DFT results

compound	symmetry	functional	formation energy [eV per atom]
V$_2$La$_2$O$_9$	#12	DFT-PBEsol	-2.55